First-principles data

compound, symmetry, case, theory, remark, calculated energy gap [eV]
orthorhombic YAsS (010), No. 62, t_film = 3.8 Å, SCAN+rVV10, -, 0.57
Rb2PdSSe, Cmc21, -, HSE06, -, 2.11
K2NiF4-type Ca2SiO4 (001), -, t_film = 5.8 Å, HISS, -, 4.70
CoIn2, -, "(101) film, about 8 Å thick, with Fe for the outermost Co", r2SCAN, -, 0.00
trigonal CaAg2Se2 (11-20), No. 164, t_film = 6.4 Å, HSE06, -, 1.82
RuTlOCl4, C2/m, -, HSE06, -, 0.00
tetragonal Ta4MnSi (101), No. 124, t_film = 7.8 Å, PBEsol, -, 0.00
rhombohedral MgY2GeO6, No. 148, -, vdW-DF3-opt1, -, 4.99
monoclinic CaBiSbO4, No. 8, -, LDA (VWN), -, 1.82
tetragonal SrAuAs (110), No. 109, t_film = 6.2 Å, PBEsol, -, 0.54
AcScTeO6, P312, "(11-20) surface, 10.7 Å film", HSE06, -, 4.18
monoclinic Y2OBr2, No. 12, -, OFR2, doubtful: the gap is so narrow that the bands may be crossed or inverted, 0.02
Sc3MnC3, Cmcm, -, HSE06, -, 0.00
LaBrI2, P21/m, "(010) surface, 11.4 Å film", HSE06, -, 3.46
Nb3Si2, P4/mbm, "(100) surface, 13.4 Å film", HSE06, -, 0.00
Sn3Ge4C, P3m1, "(11-20) surface, 4.0 Å film", HSE06, -, 0.00